With r2SCAN meta-GGA, we obtain for a (1 1 1)-oriented cubic Ti-Mn-Fe compound TiMnFe4 surface (F-43m, #216) a surface energy of 2.29 J/m².